{"compound": "Ag substituting for Si at the (110) twin boundary in MnP-type NiSi", "system": "most stable site, one solute atom per 0.68 nm²", "method": "r2SCAN meta-GGA", "shortest Ag-Si distance from the solute [Å]": 2.48, "shortest Ag-Ni distance from the solute [Å]": 2.51, "Bader charge of the Ag solute [e]": -0.14, "Voronoi volume of the Ag solute [Å³]": 13.4}